1. 4H-SiC in P63mc, interstitial F, 4H polytype, charge +1, no free-carrier scattering, 1e20 defects/cm³, averaged over directions: r²SCAN + T-matrix and Boltzmann transport (remark: this method missed its lab check on dopants that give free carriers; the defect's scattering is probably a little low; rough, as an atom is too loosely held to be harmonic) LTC at 300 K with the defect modelled as massless and altering only the interatomic force constants 264 W/m-K